When ScTi3P2 (I4mm) is calculated with OFR2, the theoretical band gap is 0.00 eV.

We ran HSE06 on ordered SnZn₀.₅Cd₀.₅Te₂ (P3m1) (SL with (m, n) = (2, 2)) and found that its theoretical band gap is 0.40 eV.